Calculated properties

Compound & Space group & System & Theory & Remark & Result \\
\hline
monoclinic Sr$_{2}$MgZr$_{3}$N$_{6}$ & C2/m & - & SCAN & doubtful: it includes the strain energy of another functional's geometry & heat of formation -1.56 eV atom⁻¹ \\
cubic W$_{3}$Mn & Fm$\bar{3}$m & - & HSE & without LO-TO splitting & highest-frequency Γ mode without LO–TO splitting 236 1/cm \\
trigonal YInW$_{2}$O$_{8}$ & P$\bar{3}$m1 & - & DD-r2SCANH & doubtful: the result may owe much to the strain of another method's geometry & calculated direct band gap 6.548 eV \\
rhombohedral ZnIn$_{2}$SnO$_{6}$ & R3 & - & PBEsol+D3(BJ) & - & harmonic mean of the directional hole effective masses 1.912 m₀ \\
trigonal KLiMgTe$_{2}$ & P3m1 & - & WC & - & conduction-band effective mass 0.20 m₀ \\
cubic Ti$_{3}$Ag & Pm$\bar{3}$n & -2% (001) biaxial strain & HSE & without LO-TO splitting & highest-frequency Γ mode without LO–TO splitting 320 1/cm \\
trigonal RbCdTlCl$_{6}$ & P312 & - & DSH & - & calculated direct band gap 5.773 eV \\
rhombohedral MgLaCuAu & R3m & using the MgLaPtAu cell parameters & WC & - & calculated electronic band gap 0.00 eV \\
orthorhombic Rb$_{3}$K$_{3}$OSe$_{2}$ & Fmm2 & - & r²SCAN & - & calculated direct band gap 1.875 eV \\
tetragonal MgCuZn$_{2}$ & I$\bar{4}$m2 & - & GGA-PBEsol & - & c$_{13}$ 84.95 GPa; c$_{33}$ 84.52 GPa; c$_{44}$ 56.26 GPa; free-carrier plasma energy averaged over all directions 8.141 eV; Drude ħω_p (ab-plane component) 8.009 eV; free-carrier plasma energy in the c direction 8.398 eV \\
rhombohedral Ba$_{2}$AuO$_{2}$Cl & R$\bar{3}$m & -1% (11$\bar{2}$0) biaxial strain & GGA-PBEsol & without LO-TO splitting & highest-frequency Γ mode without LO–TO splitting 593 1/cm \\
tetragonal ordered In$_{0.2}$Ga$_{0.4}$Al$_{0.4}$As & I$\bar{4}$m2 & uniaxially strained by +3% along [110] & SevenNet-0 (machine-learned potential) & - & lowest zone-center optical phonon frequency (negative if imaginary) 49.84 1/cm \\
Nb2S5 & P21/m & - & r2SCAN+D3(BJ) & doubtful & harmonic mean of the directional hole effective masses 0.554 m₀ \\
monoclinic Ge$_{4}$Sn$_{2}$S$_{4}$TeSe & Cm & -1.5% (001) biaxial strain & PET-MAD-S 1.6 (machine-learned potential) & doubtful: it relaxed to a cell whose proportions differ from the given one's by over 8% & lowest zone-center optical phonon frequency (negative if imaginary) 46.65 1/cm \\
trigonal Sc$_{2}$MnNi$_{2}$Sn & P$\bar{3}$m1 & - & AM05 & - & net spin moment 0.62 μB/atom \\
tetragonal Li$_{2}$CaTiO$_{4}$ & I$\bar{4}$2m & - & rigid-ion Morse (force field) & - & B$_{0}$ 92 GPa \\